| Compound | Space group | Theory | Mean electron effective mass [m_e] |
|---|---|---|---|
| rhombohedral Ba2SbBr | R-3m, No. 166 | mBEEF | 0.49 |